DFT results

## Ag_Cu substitutional defect in amorphous Cu$_{50}$Zr$_{50}$, mean over sites
RPBE on r2SCAN geometries results
remark: not checked against measurements; a learned potential made the glass; only 2 sites gave a value; sites were chosen for an easy hop of the host's atom
vacancy binding energy, E$_{b}$, with a neighbouring Cu vacancy (positive if attractive): 0.10 eV